beta-SiC, Cr substitutional on C, 1 × 10²⁰ defects per cm³ in the +2 charge state, 2 unpaired spins each, chromium displaced to an interstitial-like position next to its vacated site, excluding scattering by free carriers | HSE06 (partly with r²SCAN force constants) + T-matrix and Boltzmann transport (remark: the same calculation in r2SCAN missed its lab check on dopants that give free carriers; the defect's scattering is probably a little low; leaves out scattering by the defect's spin or reorientation; may not be converged in the phonon mesh; from a small supercell, whose images affect the defect strongly; the force constants are rough) | lattice thermal conductivity at room temperature with defect scattering from force-constant changes only 177 W/m·K
cubic diamond (C), Cu interstitial defect, charge state -2, 1 unpaired electron, free-carrier scattering neglected, defect concentration 1 × 10²⁰ cm⁻³ | PBEsol (partly with r²SCAN force constants) + T-matrix and Boltzmann transport (remark: the same calculation in r2SCAN missed its lab check on dopants that give free carriers; leaves out scattering by the defect's spin or reorientation; from a small supercell, whose images affect the defect strongly) | lattice thermal conductivity κ<sub>L</sub> at room temperature with the defect modeled as a massless force-constant perturbation 503 W/m·K